Calculated properties

With r²SCAN+rVV10, we obtain for chalcopyrite In0.5Ga0.5Sb a G of 28 GPa and an E-modulus of 71 GPa.